r²SCAN+D3(BJ)-ATM gives yttrium silver telluride (YAgTe2) [P-3m1] an atomic volume of 28 A^3/atom. GGA-PBEsol predicts that In5GaP4Sb2 [C222] (+1% uniaxial strain along [010], other dimensions held) has a lowest optical-branch frequency at the BZ center (negative for an imaginary mode) of 43.43 cm-1. rev-vdW-DF2 gives In3SbTe2 [Immm] (at a pressure of 2 GPa) a lowest optical-branch frequency at the BZ center (negative for an imaginary mode) of 40.41 cm-1. GGA-PBEsol gives beryllium aluminum selenide (BeAl2Se4) [I-4] an atomic volume of 22 A^3/atom.